1. AlN(10-10) with one NH2 on each surface Al atom and one H on each surface N atom, In atom (bonded to 3 C, and to N of the surface) of intact adsorbed InMe3, areal coverage of 1.08 per square nanometer: HSE06 ΔSCF on r²SCAN+rVV10 geometries (remark: its lab check passed, but had no case like this; its calibration, in a metal, may not carry over) In 3d5/2 core ionization energy (relative to the vacuum level of the surface with no adsorbate, calibrated using one experimental peak) 447.86 eV
2. 5-layer stack of InSe in AbbA BccB CaaC BccB CaaC stacking, anion positions in capital letters, lowest atomic plane first: HSE06-D3(BJ) on r²SCAN+rVV10 geometries (remark: not checked against measurements) potential step ΔV (upper minus lower vacuum) 1.4 mV, 2D electric polarization along the upward surface normal 0.012 pC/m
3. amorphous In-Ga-Zn oxide (In:Ga:Zn = 2:3:1), O atom (neighbours Ga at 1.84 Å (which has 4 O), Ga at 1.87 Å (4 O), In at 2.17 Å (5 O); 2.86 Å from the defect) at an O vacancy (charge +2; the missing O was bonded to 2 Ga and 1 Zn; nearest metals Zn at 2.2 Å, In at 2.5 Å, Ga at 2.7 Å, Ga at 3.0 Å and Zn at 3.2 Å), 1 eV broadening, energy scale calibrated to ZnO's measured peak: LAK with a full core hole on r²SCAN geometries (remark: not checked against measurements; a learned potential made the glass) absolute height of the 1st of 3 peaks in the oxygen K-edge absorption spectrum 1.26 Mb, cross section at the 2nd of 3 maxima in the O K-edge NEXAFS 0.40 Mb, σ_peak (O K-edge XAS, peak 3 of 3) 0.36 Mb
4. zinc-blende GaP (space group F-43m), Si on P's site, charge 0, spin 1/2, about Cs symmetry, nucleus: P with 4 Ga at 2.36 to 2.37 Å, 3.88 Å from the atom with the most spin, mean of 2 alike: DD-PBE0 on HSE06 geometries (remark: probably depends on the cell's size; sensitive to the k-mesh; the isotropic part lacks core polarization) isotropic ³¹P hyperfine coupling constant 13.8 MHz, dipolar ³¹P hyperfine coupling T (A∥ = A_iso + 2T) 18.8 MHz
5. α-cristobalite SiO2(101) with a single-silanol density of 4.9 nm⁻², band of the symmetric C-H stretch of CH3 bonded to In (2 modes per cell) at the reacting site after the step Hf-O-H* + InMe3 → Hf-O-InMe2* + CH4 (earlier: HfCl4 binds at O-H and loses Cl as HCl, then H2O replaces the grafted group's Cl with OH, releasing HCl (three times)), A_cell = 1.6 nm²: r²SCAN+rVV10 (remark: not checked against measurements; the product may have lower forms) absolute IR intensity A per cell (E-field perpendicular to the surface) 10 km/mol
6. Mg at the Σ9 (114)[1-10] symmetric tilt grain boundary in fcc Ir, substituting for Ir 0.6 Å from the boundary plane, one solute atom per 1.25 nm²: DFT (r2SCAN) (remark: this method missed its lab check) impurity segregation energy with respect to the substitutional position in bulk Ir (negative = attractive) -0.48 eV
7. bond-breaking step that turns adsorbed CH2NHC into adsorbed CHNHC plus hydrogen adatom on Co/Si-terminated CoSi2(110): RPBE//rev-vdW-DF2 intrinsic activation energy of the surface step, from the adsorbed reactant 0.71 eV
8. Mo3Si (trimolybdenum silicide) (space group Pm-3n), Cr diffusion by exchange with a vacancy, Mo-site substitutional–vacancy pair, vacancy also on the Mo site: optB86b-vdW on r²SCAN geometries magnetic moment of Cr in the lowest-energy state 0 μB